| compound | space group | theory | result |
|---|---|---|---|
| ScSCl | Pmmn | r2SCAN+D4 | lowest Γ-point optical vibrational wavenumber 104 cm^-1; highest Γ-point phonon frequency including LO–TO splitting 429 cm^-1 |
| CsAuSe2 | P4/mbm | r2SCAN+rVV10 | lowest Γ-point optical vibrational wavenumber 18 cm^-1; highest Γ-point phonon frequency including LO–TO splitting 243 cm^-1 |
| dipotassium peroxide (K₂O₂) | Cmce | r2SCAN+rVV10 | lowest Γ-point optical vibrational wavenumber 94 cm^-1; highest Γ-point phonon frequency including LO–TO splitting 845 cm^-1 |
| NaLi2Zn3P3 | Imm2 | r2SCAN+rVV10 | lowest Γ-point optical vibrational wavenumber 81 cm^-1; highest Γ-point phonon frequency including LO–TO splitting 410 cm^-1; mean wavenumber of the polar vibrational modes 187 cm^-1 |